DFT results

Task: estimate the PET-OMat-S (machine-learned potential) result for monoclinic Ag$_2$AuIn$_4$ (space group No. 12).
Answer: ΔE$_f$ -0.08 eV/atom